crystal  method  remark  distance to the nearest Al atom (at its lowest site) [Å]  height above the clean surface's outermost atom (at its lowest site) [Å]  magnitude of its Hirshfeld spin moment (at its lowest site) [μB]
single W adatom on the Al(111) surface alloy with 25 at.% Sn in the outermost layer  r²SCAN+rVV10  the adatom is metastable, as it's lower once it enters or rearranges the surface; the adatom is partly embedded, or the surface buckles under it; the added element's arrangement is assumed  2.57  0.28  0.00